First-principles data

| Formula | Space group | Functional | Theoretical minimum direct energy gap [eV] |
|---|---|---|---|
| tetragonal Ga$_2$InPAs$_2$ | I$\bar{4}$m2, no. 119 | HSE06@PBE | 1.151 |